Calculated properties

r²SCAN run on Zr6InBi2 [#189] finished: unsigned quadrupole coupling constant (QCC) of Bi = 121 MHz, highest pure quadrupole resonance frequency of bismuth = 20.2 MHz
r²SCAN run on gadolinium hydroxide [#176], 155Gd Mössbauer spectrum finished: gadolinium isomer shift δ_IS (rel. to source in SmPd3 matrix) = 0.58 mm/s, signed quadrupole coupling constant (QCC) of Gd = -3.41 mm/s, V_zz at the Gd nucleus = -7.74 ×10²¹ V/m², EFG asymmetry parameter η at the Gd site = 0.00
r²SCAN run on SnTa2O6 [C2/c] finished: mean Bader basin volume V_Bader of Sn = 20.4 Å3, mean Bader basin volume V_Bader of Ta = 9.2 Å3, mean Bader basin volume V_Bader of O = 13.0 Å3
r²SCAN run on BaMnN2 [#64] finished: DOS at E_F = 0.31 per eV per atom
r2SCAN shifted to the HSE06 gap run on PtU2S4 [#43] finished: refractive index extrapolated to infinite wavelength = 3.47, high-frequency dielectric constant = 12.1, index of refraction n for 589 nm light = 3.45, long-wavelength refractive-index anisotropy = 0.402, birefringence (λ = 589 nm) = 0.545, absorption threshold for vertical transitions at α = 1 μm⁻¹ = 1.49 eV
r2SCAN shifted to the HSE06 gap run on GaGe4V20S40 [#82] finished: index of refraction at 589 nm for light polarized perpendicular to the c-axis = 3.36, c-axis refractive index at 589 nm = 3.34
r²SCAN run on KDP [#4] finished: mean Bader basin volume V_Bader of K = 19.8 Å3, mean Bader basin volume V_Bader of H = 1.3 Å3, mean Bader basin volume V_Bader of P = 2.9 Å3, mean Bader basin volume V_Bader of O = 17.8 Å3
r2SCAN+rVV10 run on Ca5Sb2 [#15] finished: ⟨q_Bader⟩(Ca) = 0.98 e, ⟨q_Bader⟩(Sb) = -2.45 e
r2SCAN+U+rVV10 shifted to the HSE06 gap run on Cs3CdMn2Cl9 [#164] finished: refractive index extrapolated to infinite wavelength = 1.80, high-frequency dielectric constant = 3.23, index of refraction n for 589 nm light = 1.83, long-wavelength refractive-index anisotropy = 0.000, birefringence (λ = 589 nm) = 0.001, Abbe value = 35
r²SCAN run on Hf3CoIn [#11] finished: R at λ = 450 nm = 53 %, R at λ = 550 nm = 50 %, R at λ = 633 nm = 52 %, R at λ = 650 nm = 53 %
r²SCAN run on LiLaGe2 [#62] finished: ε_2^inter(0.5 eV) = 17, ε_2^inter(0.75 eV) = 20, ε_2^inter(1 eV) = 18, ε_2^inter(1.25 eV) = 17, ε_2^inter(1.5 eV) = 16, ε_2^inter(2 eV) = 16
r2SCAN with spin–orbit coupling run on GaSeF [#58] finished: spin splitting ΔE_VB = 0.00 meV, coefficient α of the SOC-induced valence-band spin splitting = 0.00 eV Å, magnitude of the conduction-band spin splitting = 0.00 meV, linear spin-splitting coefficient of the conduction band = 0.00 eV Å